hybrid DFT (HSE06) run on triclinic In2Ga4NP4As (space group P1), (100) in-plane biaxial strain of +0.5% finished: lattice constant a = 6.662 Å, lattice constant b = 6.711 Å, lattice constant c = 7.470 Å, density = 4.824 g/cm³, mean distance to the nearest neighbour = 2.238 Å, shortest distance from As to its first shell of neighbours = 2.406 Å